Calculated properties

[r2SCAN+rVV10] Si(100)-2×1 saturated with one NH2 and one H per dimer (NH2 groups aligned on one side of the row), band of the Si-N stretch of NH2 bonded to Si (4 modes per cell) at the reacting site before the step N-H* + HfCl4 → N-HfCl3* + HCl, 1.2 nm² cell (remark: not checked against measurements): infrared intensity I_⊥ (per cell, field perpendicular to the surface plane) = 46 km/mol
[r2SCAN ΔSCF on r2SCAN+rVV10 geometries] bare amorphous HfO2, C atom (in C5H7O2; bonded to O and 2 C; one of 2 alike) of reacted acetylacetone (enol) (split into C5H7O2 (on Hf) and H (on O)), coverage 0.84 per nm² (remark: not checked against measurements; one small patch, and a learned potential made the glass; other products may be lower; less sure, as electrons probably drifted into a level that the hole pulls down): ΔBE of C 1s with respect to C bonded to O and 2 C in isolated acetylacetone (C-O 1.25 Å, C-C 1.43 to 1.50 Å) = 0.15 eV, final-state (screening) part of the C 1s shift (relative to C bonded to O and 2 C in gaseous Hacac, C-O 1.25 Å, C-C 1.43 to 1.50 Å) = -1.49 eV
[PBEsol ΔSCF on HSE06 geometries] nitrogen-containing SiO2 on the (001) surface of silicon, Si atom (bonded to 1 O at 1.66 Å, 1 N at 1.70 Å and 2 Si at 2.33 to 2.42 Å; bonded to the added N; 1.1 Å into the Si from the interface) at a regular Si-Si bond with added N (charge -1; 1.0 Å into the Si from the interface) in a stack (remark: atoms' shifts narrowly missed their lab check; one small model of the interface; the frozen core made Si's shifts 12% too large in test molecules): Si 2p binding energy shift with respect to the average in the interior of defect-free silicon = 0.83 eV, initial-state component of the Si 2p binding-energy shift, referenced to the average peak position inside the pristine silicon = 0.25 eV, final-state contribution to the Si 2p core-level shift relative to the mean line inside defect-free Si = 0.58 eV
[CCSD(T) with measured sublimation enthalpies] reaction WCl5(g) + 5/2 H2O(g) → W(s) + 5/4 O2(g) + 5 HCl(g): ΔH(298 K) of reaction = 6.17 eV